We ran r2SCAN+U and HSE06 on CrGeNbO6 [#102] (remark: signs depend on the cell's orientation) and found that its piezoelectric stress coefficient (e15) is 0.98 C/m², its piezoelectric stress coefficient (e31) is 0.57 C/m² and its piezoelectric stress coefficient (e33) is 0.03 C/m².

We ran r2SCAN+rVV10 and r2SCAN on BaAu2GeSe3S [P1] (remark: signs depend on the cell's orientation) and found that its piezoelectric stress coefficient (e31) is -0.05 C/m², its piezoelectric stress coefficient (e32) is 0.03 C/m², its piezoelectric stress coefficient (e33) is 0.07 C/m², its piezoelectric stress coefficient (e34) is 0.02 C/m², its piezoelectric stress coefficient (e35) is -0.09 C/m² and its piezoelectric stress coefficient (e36) is 0.09 C/m².

When ZnO [#160] is calculated with r2SCAN (remark: signs depend on the cell's orientation), the piezoelectric stress coefficient (e15) is -0.50 C/m², the piezoelectric stress coefficient (e22) is 0.24 C/m², the piezoelectric stress coefficient (e31) is -0.59 C/m² and the piezoelectric stress coefficient (e33) is 1.17 C/m².

We ran r2SCAN on Cu2Ga2TeS3 [#5] (remark: signs depend on the cell's orientation) and found that its piezoelectric stress coefficient (e34) is -0.02 C/m² and its piezoelectric stress coefficient (e36) is 0.02 C/m².

We ran PBEsol+U on LaIrSbO6 [#149] (remark: signs depend on the cell's orientation) and found that its piezoelectric stress coefficient (e14) is 0.14 C/m² and its piezoelectric stress coefficient (e22) is -0.28 C/m².

When GaAlSe3 [#9] is calculated with r2SCAN+rVV10 and r2SCAN (remark: signs depend on the cell's orientation), the piezoelectric stress coefficient (e11) is 0.14 C/m², the piezoelectric stress coefficient (e12) is -0.13 C/m², the piezoelectric stress coefficient (e13) is -0.02 C/m², the piezoelectric stress coefficient (e15) is 0.07 C/m², the piezoelectric stress coefficient (e24) is -0.05 C/m² and the piezoelectric stress coefficient (e26) is -0.07 C/m².

When RbSbB2O6 [Cc] is calculated with r2SCAN (remark: signs depend on the cell's orientation), the piezoelectric stress coefficient (e31) is 0.11 C/m², the piezoelectric stress coefficient (e32) is -0.25 C/m², the piezoelectric stress coefficient (e33) is 0.18 C/m² and the piezoelectric stress coefficient (e35) is 0.09 C/m².

We ran r2SCAN+U and HSE06 on NiMnTi2O6 [R3] (remark: signs depend on the cell's orientation) and found that its piezoelectric stress coefficient (e11) is -0.26 C/m², its piezoelectric stress coefficient (e14) is 0.02 C/m², its piezoelectric stress coefficient (e15) is -0.15 C/m², its piezoelectric stress coefficient (e22) is 0.02 C/m², its piezoelectric stress coefficient (e31) is -0.09 C/m² and its piezoelectric stress coefficient (e33) is 0.31 C/m².